Compound & Case & Method & Remark & Result \\
\hline
amorphous In-Ga-Zn oxide (In:Ga:Zn = 3:2:1) & O atom (bonded to 2 In and 1 Ga; 3.62 Å from the defect) at interstitial H (charge +1; as a hydroxyl; nearest metals In at 2.5 Å, In at 2.7 Å, In at 2.7 Å, In at 2.9 Å and Ga at 2.9 Å) & r²SCAN & such values missed their lab check; a learned potential made the glass & quadrupole coupling C_Q of ¹⁷O 3.35 MHz; field-gradient asymmetry η 0.80 \\
amorphous In-Ga oxide (In:Ga = 1:1) & O atom (bonded to 3 In and 1 Ga at 1.90 to 2.29 Å), defect-free, quenched sample 1 & r2SCAN with semicore states & such values missed their lab check; a learned potential made the glass; the sign means little, as η is near 1 & quadrupole coupling C_Q of ¹⁷O -0.47 MHz \\
amorphous In-Ga-Zn oxide (In:Ga:Zn = 2:3:1) & O atom (bonded to 1 In, 1 Ga and 1 Zn; 3.01 Å from the defect) at an O vacancy holding one H (charge -1; as H on metal; the missing O was bonded to 1 In, 2 Ga and 1 Zn; nearest metals Zn at 1.5 Å, Ga at 1.8 Å, Ga at 2.1 Å, Zn at 2.6 Å and In at 3.6 Å) & LAK on r2SCAN geometries & such values missed their lab check; a learned potential made the glass; metals trap two of the electrons, and in HSE06 such forms are almost never as stable as charge +1; the sign means little, as η is near 1 & quadrupole coupling C_Q of ¹⁷O 4.12 MHz \\
amorphous InGaZnO4 (cooled at 270 K/ps) & O atom (bonded to 1 Ga and 3 Zn at 1.87 to 2.43 Å), defect-free, quenched sample 6 & HSE06 on r2SCAN geometries & such values missed their lab check; a learned potential made the glass & quadrupole coupling C_Q of ¹⁷O -3.62 MHz \\